Simulation summary

- isolated neutral Ge–Pd diatomic system, lowest-lying state found, unrestricted orbitals: scalar-relativistic r2SCAN expectation value of S² (0.3 Å apart) 2.01, expectation value of S² (0.35 Å apart) 0.00, expectation value of S² (0.4 Å apart) 0.00, expectation value of S² (0.45 Å apart) 0.00, expectation value of S² (0.5 Å apart) 2.01, expectation value of S² (0.6 Å apart) 2.01
- isolated neutral Be–Tc diatomic system, lowest-lying state found, unrestricted orbitals: scalar-relativistic r2SCAN expectation value of S² (0.8 Å apart) 0.76, expectation value of S² (0.9 Å apart) 0.76, expectation value of S² (1 Å apart) 0.77, expectation value of S² (1.1 Å apart) 3.88, expectation value of S² (1.2 Å apart) 3.91, expectation value of S² (1.3 Å apart) 3.97
- isolated neutral N–In diatomic system, lowest-lying state found, unrestricted orbitals: scalar-relativistic r2SCAN expectation value of S² (0.15 Å apart) 0.00, expectation value of S² (0.2 Å apart) 0.00, expectation value of S² (0.25 Å apart) 0.00, expectation value of S² (0.3 Å apart) 0.00, expectation value of S² (0.35 Å apart) 0.00, expectation value of S² (0.4 Å apart) 0.00
- isolated neutral Mn–Sb diatomic system, lowest-lying state found, unrestricted orbitals: scalar-relativistic r2SCAN expectation value of S² (1.3 Å apart) 12.01, expectation value of S² (1.4 Å apart) 12.01, expectation value of S² (1.5 Å apart) 12.01, expectation value of S² (1.6 Å apart) 12.01, expectation value of S² (1.8 Å apart) 6.36, expectation value of S² (2 Å apart) 6.61
- isolated neutral Al–Sb diatomic system, lowest-lying state found, unrestricted orbitals: scalar-relativistic r2SCAN expectation value of S² (0.2 Å apart) 0.00, expectation value of S² (0.25 Å apart) 0.00, expectation value of S² (0.3 Å apart) 2.01, expectation value of S² (0.35 Å apart) 2.01, expectation value of S² (0.45 Å apart) 2.01, expectation value of S² (0.5 Å apart) 2.01
- an isolated pair of neutral Na atoms, lowest electronic state found, spin-unrestricted: scalar-relativistic r2SCAN expectation value of S² (1.4 Å apart) 0.00, expectation value of S² (1.5 Å apart) 0.00, expectation value of S² (1.6 Å apart) 0.00, expectation value of S² (1.8 Å apart) 0.00, expectation value of S² (2 Å apart) 0.00, expectation value of S² (2.2 Å apart) 0.00
- an isolated pair of neutral O and Sr atoms, lowest electronic state found, spin-unrestricted: scalar-relativistic r2SCAN expectation value of S² (0.15 Å apart) 2.00, expectation value of S² (0.2 Å apart) 2.00, expectation value of S² (0.25 Å apart) 2.00, expectation value of S² (0.3 Å apart) 2.00, expectation value of S² (0.35 Å apart) 2.00, expectation value of S² (0.4 Å apart) 0.00
- isolated neutral Sb–Hg diatomic system, lowest-lying state found, unrestricted orbitals: scalar-relativistic r2SCAN expectation value of S² (0.9 Å apart) 0.75, expectation value of S² (1 Å apart) 0.75, expectation value of S² (1.1 Å apart) 0.75, expectation value of S² (1.2 Å apart) 0.76, expectation value of S² (1.3 Å apart) 0.76, expectation value of S² (1.4 Å apart) 0.76
- isolated neutral Ca–Bi diatomic system, lowest-lying state found, unrestricted orbitals: scalar-relativistic r2SCAN expectation value of S² (0.7 Å apart) 3.77, expectation value of S² (0.8 Å apart) 3.76, expectation value of S² (0.9 Å apart) 3.76, expectation value of S² (1 Å apart) 0.75, expectation value of S² (1.1 Å apart) 0.75, expectation value of S² (1.2 Å apart) 0.75
- isolated neutral Al–Xe diatomic system, lowest-lying state found, unrestricted orbitals: scalar-relativistic r2SCAN expectation value of S² (3.25 Å apart) 0.76, expectation value of S² (3.5 Å apart) 0.76
- isolated neutral Li–Ge diatomic system, lowest-lying state found, unrestricted orbitals: scalar-relativistic r2SCAN expectation value of S² (0.07 Å apart) 0.76, expectation value of S² (0.1 Å apart) 0.76, expectation value of S² (0.125 Å apart) 0.76, expectation value of S² (0.15 Å apart) 0.76, expectation value of S² (0.2 Å apart) 0.76, expectation value of S² (0.25 Å apart) 0.76
- isolated neutral Rb–Zr diatomic system, lowest-lying state found, unrestricted orbitals: scalar-relativistic r2SCAN expectation value of S² (1.3 Å apart) 3.76, expectation value of S² (1.4 Å apart) 3.76, expectation value of S² (1.5 Å apart) 3.99, expectation value of S² (1.6 Å apart) 3.87, expectation value of S² (1.8 Å apart) 3.78, expectation value of S² (2 Å apart) 3.79
- an isolated pair of neutral Cd and Os atoms, lowest electronic state found, spin-unrestricted: scalar-relativistic r2SCAN expectation value of S² (2.6 Å apart) 6.07
- isolated neutral Cu–Kr diatomic system, lowest-lying state found, unrestricted orbitals: scalar-relativistic r2SCAN expectation value of S² (0.25 Å apart) 0.76, expectation value of S² (0.3 Å apart) 0.75, expectation value of S² (0.35 Å apart) 0.76, expectation value of S² (0.4 Å apart) 0.76, expectation value of S² (0.45 Å apart) 3.75, expectation value of S² (0.5 Å apart) 0.76
- isolated neutral H–Si diatomic system, lowest-lying state found, unrestricted orbitals: scalar-relativistic r2SCAN expectation value of S² (0.6 Å apart) 0.76, expectation value of S² (0.7 Å apart) 0.76, expectation value of S² (0.8 Å apart) 0.76, expectation value of S² (0.9 Å apart) 0.76, expectation value of S² (1 Å apart) 0.76, expectation value of S² (1.1 Å apart) 0.76
- isolated neutral H–Hg diatomic system, lowest-lying state found, unrestricted orbitals: scalar-relativistic r2SCAN expectation value of S² (0.07 Å apart) 0.75, expectation value of S² (0.1 Å apart) 0.75, expectation value of S² (0.125 Å apart) 0.75, expectation value of S² (0.15 Å apart) 0.75, expectation value of S² (0.2 Å apart) 0.75, expectation value of S² (0.25 Å apart) 0.75